Calculated properties

At the PBEsol on rescaled r²SCAN geometries level, a pair of Ru atoms, each substituting for Al, in cubic aluminum (Fm-3m) (supercell, N_sites = 108) (remark: the same calculation in r2SCAN missed its lab check on indium's pairs in Cu and Ag; takes r2SCAN's k-mesh correction, which is too large for this functional; the interaction reaches far, so further shells and periodic images may matter; may not be converged with the k-mesh) shows a maximum binding energy among the configurations examined (attraction positive) of 0.199 eV.
According to rev-vdW-DF2 on r²SCAN+rVV10 geometries, one Al atom on free-standing monolayer 1H-MoSe2 with a vacancy of one Mo and three of its Se neighbours (cut from the upper face) (remark: the same calculation in r2SCAN+rVV10 missed its lab check) has an E_b at the lowest-energy site, relative to the free atom (positive = bound) of 4.07 eV, a saddle-point energy for permeation relative to the free atom of -3.66 eV, an energy relative to an adatom on the pristine sheet at its deepest site of -2.80 eV and an energy relative to an adatom on the pristine sheet at the transition state for passing through of -2.39 eV.
According to DFT-r2SCAN, a pair of F atoms, each substituting for Cu, in cubic copper (Fm-3m) (supercell, N_sites = 108) (remark: this method missed its lab check on indium's pairs in Cu and Ag; the two sharing one site, which wasn't tried, may be lower) has a maximum binding energy among the configurations examined (attraction positive) of 0.592 eV.
According to r²SCAN+rVV10, one Hf atom on free-standing graphene with a divacancy rebuilt as three pentagons and three heptagons (remark: this method missed its lab check) has an E_b at the lowest-energy site, relative to the free atom (positive = bound) of 4.05 eV, a saddle-point energy for permeation relative to the free atom of -0.58 eV, a relative energy of the deepest site (zero: Hf atom in its bulk) of 2.64 eV, a relative energy of the pass-through transition state (zero: Hf atom in its bulk) of 6.11 eV, an energy relative to an adatom on the pristine sheet at its deepest site of -2.41 eV and an energy relative to an adatom on the pristine sheet at the transition state for passing through of 1.06 eV.
At the rev-vdW-DF2 on r²SCAN+rVV10 geometries level, one Cu atom on free-standing monolayer 1H-MoS2 with one S vacancy in the upper face (remark: the same calculation in r2SCAN+rVV10 missed its lab check) shows an E_b at the lowest-energy site, relative to the free atom (positive = bound) of 2.88 eV, a saddle-point energy for permeation relative to the free atom of 2.11 eV, an energy relative to an adatom on the pristine sheet at its deepest site of -1.52 eV and an energy relative to an adatom on the pristine sheet at the transition state for passing through of 3.47 eV.
At the HSE06+rVV10 on r²SCAN+rVV10 geometries level, single Pd atom on freestanding 1T-PtSe₂ monolayer with two Se vacancies at nearest sites on opposite faces (remark: the same calculation in r2SCAN+rVV10 missed its lab check) shows an E_b at the lowest-energy site, relative to the free atom (positive = bound) of 4.28 eV, a saddle-point energy for permeation relative to the free atom of -2.29 eV, an energy relative to an adatom on the pristine sheet at its deepest site of -2.08 eV and an energy relative to an adatom on the pristine sheet at the transition state for passing through of -0.08 eV.
According to HSE06+rVV10 on r²SCAN+rVV10 geometries, free-standing monolayer 1H-MoS₂ with one Re_Mo substitutional defect and one adsorbed Ag atom (remark: the same calculation in r2SCAN+rVV10 missed its lab check) has an E_b at the lowest-energy site, relative to the free atom (positive = bound) of 0.83 eV, a saddle-point energy for permeation relative to the free atom of 4.14 eV, an energy relative to an adatom on the pristine sheet at its deepest site of -0.11 eV and an energy relative to an adatom on the pristine sheet at the transition state for passing through of 4.86 eV.
At the r²SCAN+rVV10 level, one Sn atom on a perfect, vacancy-free 1T-PtSe₂ ML sheet (freestanding) (remark: this method missed its lab check; may not be converged) shows an E_b at the lowest-energy site, relative to the free atom (positive = bound) of 2.32 eV, a saddle-point energy for permeation relative to the free atom of -0.07 eV, a relative energy of the deepest site (zero: Sn atom in its bulk) of 1.07 eV and a relative energy of the pass-through transition state (zero: Sn atom in its bulk) of 3.32 eV.
According to rev-vdW-DF2 on r²SCAN+rVV10 geometries, individual Cr atom on a free-standing 1H-MoSe₂ membrane with a hole of one Mo atom and the six Se atoms bonded to it (remark: the same calculation in r2SCAN+rVV10 missed its lab check; the empty opening is metastable; a lower state that displaces an atom of the sheet isn't counted) has an E_b at the lowest-energy site, relative to the free atom (positive = bound) of 4.68 eV and an energy relative to an adatom on the pristine sheet at its deepest site of -3.54 eV.
At the rev-vdW-DF2 on r²SCAN+rVV10 geometries level, one Nb atom on free-standing monolayer 1H-MoS2 with O in place of one S of the upper face (remark: the same calculation in r2SCAN+rVV10 missed its lab check; a lower state that displaces an atom of the sheet isn't counted) shows an E_b at the lowest-energy site, relative to the free atom (positive = bound) of 3.71 eV and an energy relative to an adatom on the pristine sheet at its deepest site of -0.74 eV.
At the HSE06+rVV10 on r²SCAN+rVV10 geometries level, single Na atom on free-standing monolayer 1H-WSe₂ with a V_WSe3 vacancy complex (one W and three neighbouring Se, cut from the upper face) (remark: the same calculation in r2SCAN+rVV10 missed its lab check) shows an E_b at the lowest-energy site, relative to the free atom (positive = bound) of 2.31 eV, a saddle-point energy for permeation relative to the free atom of -1.18 eV, an energy relative to an adatom on the pristine sheet at its deepest site of -1.58 eV and an energy relative to an adatom on the pristine sheet at the transition state for passing through of -0.44 eV.
According to RPBE on r²SCAN+rVV10 geometries, Co adatom on a free-standing h-BN monolayer with a 21.8° 5-7 grain boundary with N-N bonds (remark: the same calculation in r2SCAN+rVV10 missed its lab check) has an E_b at the lowest-energy site, relative to the free atom (positive = bound) of 1.50 eV and an energy relative to an adatom on the pristine sheet at its deepest site of -1.50 eV.
At the rev-vdW-DF2 on r²SCAN+rVV10 geometries level, V on free-standing graphene with a quadruple vacancy formed by removing one C and its three nearest neighbours (remark: the same calculation in r2SCAN+rVV10 missed its lab check) shows an E_b at the lowest-energy site, relative to the free atom (positive = bound) of 4.51 eV and an energy relative to an adatom on the pristine sheet at its deepest site of -3.25 eV.
According to RPBE on r²SCAN+rVV10 geometries, one K atom on a perfect, vacancy-free 1T-PtS₂ ML sheet (freestanding) (remark: the same calculation in r2SCAN+rVV10 missed its lab check) has an E_b at the lowest-energy site, relative to the free atom (positive = bound) of 1.66 eV and a saddle-point energy for permeation relative to the free atom of 4.21 eV.
According to RPBE on rescaled r²SCAN geometries, a pair of substitutional In and Rh atoms on the Ag sublattice of cubic elemental silver (Fm-3m) (108-site supercell, pair separation 4.13 Å, lattice-site separation 4.11 Å, 4 common host neighbors) (remark: the same calculation in r2SCAN missed its lab check on indium's pairs in Cu and Ag; may not be converged with the k-mesh) has a binding energy of the complex (positive if association is favoured) of -0.047 eV.
According to r²SCAN+rVV10 on rev-vdW-DF2 geometries, Ta single atom on pristine 1H-phase NbS₂ monolayer, free-standing (remark: this method missed its lab check; noisy, as this method makes the sheet falsely magnetic) has an E_b at the lowest-energy site, relative to the free atom (positive = bound) of 7.43 eV and a saddle-point energy for permeation relative to the free atom of -5.14 eV.
At the RPBE on r²SCAN+rVV10 geometries level, one Sn atom on free-standing monolayer h-BN with a six-atom hole (one ring) whose 6 rim atoms each carry one H (remark: the same calculation in r2SCAN+rVV10 missed its lab check) shows an E_b at the lowest-energy site, relative to the free atom (positive = bound) of 0.18 eV, a saddle-point energy for permeation relative to the free atom of 0.81 eV, an energy relative to an adatom on the pristine sheet at its deepest site of -0.14 eV and an energy relative to an adatom on the pristine sheet at the transition state for passing through of 0.86 eV.
According to rev-vdW-DF2 on r²SCAN+rVV10 geometries, one Rh atom on free-standing monolayer h-BN with a six-atom hole (one ring) (remark: the same calculation in r2SCAN+rVV10 missed its lab check) has an E_b at the lowest-energy site, relative to the free atom (positive = bound) of 6.42 eV and an energy relative to an adatom on the pristine sheet at its deepest site of -5.09 eV.
According to HSE06+rVV10 on r²SCAN+rVV10 geometries, one Ca atom on free-standing graphene with a six-atom hole (one ring) whose 6 rim atoms are replaced by O (remark: the same calculation in r2SCAN+rVV10 missed its lab check) has an E_b at the lowest-energy site, relative to the free atom (positive = bound) of 1.65 eV and an energy relative to an adatom on the pristine sheet at its deepest site of -0.75 eV.
At the r²SCAN+rVV10 level, one Zr atom on free-standing monolayer graphene with three missing atoms forming a trivacancy (remark: this method missed its lab check) shows an E_b at the lowest-energy site, relative to the free atom (positive = bound) of 9.10 eV, a saddle-point energy for permeation relative to the free atom of -9.07 eV, a relative energy of the deepest site (zero: Zr atom in its bulk) of -3.14 eV, a relative energy of the pass-through transition state (zero: Zr atom in its bulk) of -3.11 eV, an energy relative to an adatom on the pristine sheet at its deepest site of -7.24 eV and an energy relative to an adatom on the pristine sheet at the transition state for passing through of -7.21 eV.
At the HSE06+rVV10 on r²SCAN+rVV10 geometries level, Ni single atom + V_S(top) + V_S(bottom), same column, in free-standing 1H-MoS₂ monolayer (remark: the same calculation in r2SCAN+rVV10 missed its lab check) shows an E_b at the lowest-energy site, relative to the free atom (positive = bound) of 3.29 eV and an energy relative to an adatom on the pristine sheet at its deepest site of -0.98 eV.
At the PBEsol on rescaled r²SCAN geometries level, the N-O pair (both atoms off-center substitutionals on Ni sites) in cubic nickel monoaluminide (Pm-3m) (CsCl-type host, supercell of 108 lattice sites, solutes separated by 2.43 Å and their sites by 2.86 Å, 2 host atoms neighbouring both, 1 Ni and 4 Al around N, 4 Al around O) (remark: not checked against measurements; may include binding to the vacancies beside the guests; the interaction reaches far, so further shells and periodic images may matter) shows a binding energy of the complex (positive if association is favoured) of 0.553 eV.
According to HSE06+rVV10 on r²SCAN+rVV10 geometries, one Ir atom on free-standing monolayer 1T-HfS2 with one S vacancy in the upper face (remark: the same calculation in r2SCAN+rVV10 missed its lab check) has an E_b at the lowest-energy site, relative to the free atom (positive = bound) of 6.49 eV, a saddle-point energy for permeation relative to the free atom of -4.77 eV, an energy relative to an adatom on the pristine sheet at its deepest site of -1.71 eV and an energy relative to an adatom on the pristine sheet at the transition state for passing through of 0.01 eV.
At the r²SCAN+rVV10 level, Sb/1H-MoSe₂ monolayer with one upper-face Se monovacancy (one Sb atom, no substrate) (remark: this method missed its lab check) shows an E_b at the lowest-energy site, relative to the free atom (positive = bound) of 3.49 eV, a saddle-point energy for permeation relative to the free atom of 3.21 eV, a relative energy of the deepest site (zero: Sb atom in its bulk) of -0.70 eV, a relative energy of the pass-through transition state (zero: Sb atom in its bulk) of 6.00 eV, an energy relative to an adatom on the pristine sheet at its deepest site of -3.21 eV and an energy relative to an adatom on the pristine sheet at the transition state for passing through of 3.49 eV.
At the r²SCAN+rVV10 level, one Na atom on free-standing monolayer 1T-HfS2 with two S vacancies, one in each face and as close as they can be (remark: this method missed its lab check) shows an E_b at the lowest-energy site, relative to the free atom (positive = bound) of 2.16 eV, a saddle-point energy for permeation relative to the free atom of 0.41 eV, a relative energy of the deepest site (zero: Na atom in its bulk) of -1.02 eV, a relative energy of the pass-through transition state (zero: Na atom in its bulk) of 1.55 eV, an energy relative to an adatom on the pristine sheet at its deepest site of 0.25 eV and an energy relative to an adatom on the pristine sheet at the transition state for passing through of 2.82 eV.
At the r²SCAN+rVV10 level, one Bi atom on free-standing pristine monolayer 1T-ZrS2 (remark: this method missed its lab check; may not be converged) shows an E_b at the lowest-energy site, relative to the free atom (positive = bound) of 0.45 eV, a saddle-point energy for permeation relative to the free atom of 3.11 eV, a relative energy of the deepest site (zero: Bi atom in its bulk) of 2.10 eV and a relative energy of the pass-through transition state (zero: Bi atom in its bulk) of 5.65 eV.
At the r²SCAN+rVV10 level, one Au atom on free-standing pristine graphene, at 6% biaxial tension (remark: this method missed its lab check) shows an E_b at the lowest-energy site, relative to the free atom (positive = bound) of 0.66 eV, a saddle-point energy for permeation relative to the free atom of 7.04 eV, a relative energy of the deepest site (zero: Au atom in its bulk) of 3.15 eV and a relative energy of the pass-through transition state (zero: Au atom in its bulk) of 10.86 eV.
According to r²SCAN+rVV10, In adatom on porous free-standing graphene lacking one six-atom ring, with 6 in-plane N atoms taking the place of the rim atoms (remark: this method missed its lab check) has an E_b at the lowest-energy site, relative to the free atom (positive = bound) of 3.96 eV, a saddle-point energy for permeation relative to the free atom of -3.65 eV, a relative energy of the deepest site (zero: In atom in its bulk) of -1.32 eV, a relative energy of the pass-through transition state (zero: In atom in its bulk) of -1.01 eV, an energy relative to an adatom on the pristine sheet at its deepest site of -3.02 eV and an energy relative to an adatom on the pristine sheet at the transition state for passing through of -2.71 eV.
According to rev-vdW-DF2 on r²SCAN+rVV10 geometries, one Zn atom on free-standing monolayer h-BN with a 21.8° tilt boundary of pentagons and heptagons, with N-N bonds (remark: the same calculation in r2SCAN+rVV10 missed its lab check) has an E_b at the lowest-energy site, relative to the free atom (positive = bound) of 0.16 eV, a saddle-point energy for permeation relative to the free atom of 3.19 eV, an energy relative to an adatom on the pristine sheet at its deepest site of -0.04 eV and an energy relative to an adatom on the pristine sheet at the transition state for passing through of 3.31 eV.
At the r²SCAN+rVV10 level, an isolated Mo atom on suspended defect-free single-layer 2H-MoS₂, strained 2% biaxially in tension (remark: this method missed its lab check) shows an E_b at the lowest-energy site, relative to the free atom (positive = bound) of 2.41 eV, a saddle-point energy for permeation relative to the free atom of -0.25 eV, a relative energy of the deepest site (zero: Mo atom in its bulk) of 3.58 eV and a relative energy of the pass-through transition state (zero: Mo atom in its bulk) of 5.74 eV.
At the HSE06+rVV10 on r²SCAN+rVV10 geometries level, single W atom on unsupported graphene with one V_C point defect (remark: the same calculation in r2SCAN+rVV10 missed its lab check) shows an E_b at the lowest-energy site, relative to the free atom (positive = bound) of 8.56 eV, a saddle-point energy for permeation relative to the free atom of -4.22 eV, an energy relative to an adatom on the pristine sheet at its deepest site of -8.01 eV and an energy relative to an adatom on the pristine sheet at the transition state for passing through of -3.66 eV.
At the HSE06+rVV10 on r²SCAN+rVV10 geometries level, Mg adatom on a free-standing h-BN monolayer with a 21.8° 5-7 grain boundary with N-N bonds (remark: the same calculation in r2SCAN+rVV10 missed its lab check) shows an E_b at the lowest-energy site, relative to the free atom (positive = bound) of 0.04 eV and an energy relative to an adatom on the pristine sheet at its deepest site of 0.12 eV.